As measured, AgBr (face centered cubic, Fm-3m) has a static permittivity of 13.1. DFT-PBE gives B3 AgBr (remark: doubtful) a static dielectric constant κ of 8.
DFT-r2SCAN gives ordered SrZr0.5Ti0.5O3 [Pmm2] (remark: doubtful: it includes the strain energy of another functional's geometry) a formation energy of -3.5 eV atom⁻¹.
PET-MAD-S 1.6 (machine-learned potential) predicts that ordered Si0.5Ge0.25Sn0.25 [Pmm2] (+1.5% shear strain between [100] and [001]) (remark: without LO-TO splitting) has a highest-frequency Γ mode without LO–TO splitting of 455 cm^-1.
DFT-PBE predicts that Nb2CN [C2/m] (-3% biaxial strain in the (001) plane) has a lattice parameter along the a axis of 9.669 Å, a unit cell dimension b of 4.302 Å, a unit-cell edge length c of 6.477 Å, a ρ_calc of 8.268 g/cc, a mean nearest-neighbour distance of 2.152 Å and a distance from nitrogen to the closest atom in its first coordination shell of 2.151 Å.